Calculations on triclinic C8H24AsGaSi2 (No. 2) with r²SCAN+rVV10 yield an absolute value of the nuclear quadrupole coupling constant of arsenic of 51.2 MHz and a highest As NQR frequency of 27.7 MHz.
Calculations on tetragonal ZnNiFeF6 (zinc nickel iron fluoride) (No. 102) with r²SCAN+U yield a width of the fully spin-polarized energy window below the VBM of 1.80 eV and an absolute difference between majority- and minority-spin CBM energies of 0.16 eV.
With DFT-r2SCAN, we obtain for monoclinic Rb3NpF7 (rubidium neptunium fluoride) (No. 8) a d_NN(Np–F) of 2.21 Å and a d_NN(Rb–F) of 2.73 Å.
With r²SCAN+rVV10, we obtain for monoclinic Y5Se6 (yttrium selenide) (No. 12) an imaginary dielectric function ε_2 (interband only) at 0.5 eV of 1.3, an imaginary dielectric function ε_2 (interband only) at 0.75 eV of 20, an imaginary dielectric function ε_2 (interband only) at 1 eV of 8.7, an imaginary dielectric function ε_2 (interband only) at 1.25 eV of 3.9, an imaginary dielectric function ε_2 (interband only) at 1.5 eV of 1.9 and an imaginary dielectric function ε_2 (interband only) at 2 eV of 0.98.